Simulation summary

CH4 adsorbed on Si-terminated TiSi(210) (axes b < c < a); rev-vdW-DF2 (remark: this method missed its lab check); E_ads (negative if bound): -0.25 eV
bare (110) face of tungsten, inhibitor layer of trimethylamine (bound by NMe3 → C3H8N* + ½ H2), 1.48 nm² supercell; RPBE//r2SCAN+rVV10 (remark: r2SCAN+rVV10 missed its lab check on layers' densities and losses); ΔE_rxn per added molecule, 0 → 0.7 nm⁻²: -0.13 eV; ΔE_rxn per added molecule, 0.7 → 1.3 nm⁻²: 0.10 eV
ZrSi₂ in Cmcm, no. 63, P substitutional on Si, Si (4c), 1NN: Si, 2.39 Å; PBEsol (remark: not checked against measurements); formation energy above that of the most favorable P site, at the Zr-rich extreme where the formation energy of a native defect falls to zero: 0.00 eV; formation energy above that of the most favorable P site, at the Si-rich extreme where the formation energy of a native defect falls to zero: 0.03 eV; relative formation energy of P (most stable site = 0) at chemical potentials midway between the two limits: 0.00 eV
dissociative electron attachment to gas-phase Hf(OH)₃ producing Hf(OH)₂⁻ and OH; CCSD(T)//ωB97X-D3(BJ) (remark: not checked against measurements); thermochemical threshold at 0 K: 5.19 eV
zincblende SiGe, Hg substitutional on Si, atomically ordered alloy, global-minimum geometry for each charge state q; HSE06 (remark: not checked against measurements); relaxation volume (charge state -1, electron reservoir at the VBM): 11.1 Å^3; relaxation volume in charge state -1 with the Fermi level at the conduction band minimum: 13.9 Å^3; dE_f/dε_∥ ((001) biaxial strain, tension positive, charge state -1, EF = E_VBM): -76 meV/%; strain derivative of the defect formation energy for uniaxial stress along [110] (tensile strain positive), charge state -1, EF at the VBM, minimum over defect orientations: -64 meV/%; strain coefficient of the formation energy (tension positive) for uniaxial loading along [110] with free lateral relaxation, most positive over orientations, charge -1, Fermi level at EV: -10 meV/%
amorphous HfO₂ with 6.7 OH groups/nm², surface Hf atom (bonded to 6 O and H; 3.3 Å below the adsorbate-free surface's top heavy atom) beside intact adsorbed SiH3(NiPr2), surface concentration Γ = 0.84 nm⁻²; HSE06 ΔSCF on r2SCAN+rVV10 geometries (remark: its lab check passed, but had no case like this; one small patch, and a learned potential made the glass; its calibration, in a metal, may not carry over; less sure for a transition metal in a compound); Hf 4f7/2 core-level binding energy (CLBE, from the surface's pre-adsorption vacuum level, aligned to one measured peak): 20.73 eV
gaseous SiCl2(OH), name: dichloro(hydroxo)silicon; ωB97X-D3(BJ); ZPVE: 0.474 eV; lowest harmonic wavenumber ν̃_min: 158 cm⁻¹; maximum harmonic vibrational wavenumber: 3903 cm⁻¹
supported Rh5 cluster on the bare (101̄0) facet of ZnO in the wurtzite (B4) structure, lowest-energy structure found, unreacted with the surface; rev-vdW-DF2 (remark: the same calculation in r2SCAN+rVV10 missed its lab check; the flat form isn't level); island binding energy per atom with respect to well-separated adatoms (> 0 if bound): 1.59 eV; adatom detachment energy (one atom, final state an isolated adatom): 2.42 eV; energy per metal atom referenced to the bulk phase of the metal: 1.98 eV; binding energy per atom relative to free atoms (positive = bound): 4.13 eV
NO(a) → N(a) + O(a) dissociation step on the Al/Co-terminated CoAl(110) facet; rev-vdW-DF2 (remark: this method missed its lab check); activation energy from the adsorbed reactant: 0.33 eV
amorphous SiO₂ with 4.1 OH groups/nm², I atom (bonded to Ti; one of 2 alike) of intact adsorbed TiI4, surface concentration Γ = 0.69 nm⁻²; PBEsol ΔSCF on r2SCAN+rVV10 geometries (remark: not checked against measurements; one small patch, and a learned potential made the glass; the surface is metastable, as it has a lower form); core-level I 3d5/2 binding-energy shift (relative to I bonded to Ti in gaseous titanium tetraiodide): -2.02 eV
amorphous multicomponent oxide with In, Ga and Zn cations in a mole ratio of 10:1:1, In atom (neighbours O at 2.04, 2.05, 2.10, 2.24 and 2.32 Å; nearest metal In at 3.06 Å; 2.05 Å from the defect) at an O vacancy (charge +2; the missing O was bonded to 2 In and 1 Ga; nearest metals In at 2.0 Å, In at 2.2 Å, Ga at 2.3 Å, In at 3.6 Å and Zn at 3.8 Å); r2SCAN (remark: such values missed their lab check, which had only other elements; a learned potential made the glass; includes a lasting rearrangement of the glass); C_Q (e²qQ/h) of ¹¹⁵In: -249 MHz; electric field gradient asymmetry parameter: 0.63
electron-capture-induced dissociation of vapor-phase B(AsH₃) into AsH₃ and B⁻; r2SCAN-D4//ωB97X-D3(BJ) (remark: not checked against measurements); thermochemical threshold at 0 K: -0.09 eV
a single Ir adatom on Mo(211); transition-state theory on RPBE with r2SCAN+rVV10's prefactor (remark: the same calculation in r2SCAN+rVV10 missed its lab check on barriers); adatom hop rate per path along the second-easiest diffusion direction at 25 °C: 3.1e-12 s⁻¹; adatom hop rate per path along the second-easiest diffusion direction at 100 °C: 1.7e-07 s⁻¹; adatom hop rate per path along the second-easiest diffusion direction at 250 °C: 0.043 s⁻¹; adatom hop rate per path along the second-easiest diffusion direction at 400 °C: 42 s⁻¹
intralayer Se interstitial in free-standing monolayer 1T-PtSe₂; r2SCAN+rVV10+SOC (remark: the same atoms are lower as another defect; such values missed their lab check); (0/-) acceptor level above the valence band: 1.15 eV; (0/-) acceptor level below the conduction band: 0.25 eV; (0/-1) transition level referenced to vacuum: -4.60 eV
O vacancy in a-InGaZnO₄ (quench rate 3 K/ps); DD-PBE0 (remark: a learned potential made the glass; not checked against measurements); standard deviation over samples of the barrier to long-range migration out of the deepest site, charge state +2: 0.23 eV
thermal ALD cycle Mo(CO)₆ → purge → SiHCl₃ → purge → H₂ → purge for MoSi₂ on Si-terminated MoSi₂(112) of the tetragonal phase, doses: 10 Pa for 2 s then 100 Pa for 10 s then 100 Pa for 10 s, with 5 s purges; a mean-field microkinetic model on RPBE//rev-vdW-DF2 (worse than guessing on published processes) (remark: this model missed its lab check; the model has no sink for the precursor's carbon, so any that stays limits growth; no growth of MoSi2; that may be false, as this functional puts deposition too far uphill); net Mo gain per ALD cycle at a substrate temperature of 400 °C: 0.00 atoms/nm²; net Si gain per ALD cycle at a substrate temperature of 400 °C: 0.00 atoms/nm²